According to LAK ΔSCF on r²SCAN geometries, a Ga atom (neighbours O at 1.83, 1.84 and 1.91 Å; H at 1.64 Å; nearest metal Zn at 3.16 Å; 1.64 Å from the defect) at interstitial H (charge -1; as H on metal; nearest metals Ga at 1.6 Å, Zn at 1.8 Å, Zn at 3.0 Å, Ga at 3.4 Å and Ga at 3.4 Å) in amorphous Ga-Zn oxide (Ga:Zn = 2:1) (remark: not checked against measurements; a learned potential made the glass; usually not the lowest form at this charge; without the cell's charged background, about 0.2 eV higher per unit of positive charge) has a core-level Ga 2p binding-energy shift (relative to its element's mean in the defect-free film) of -0.46 eV.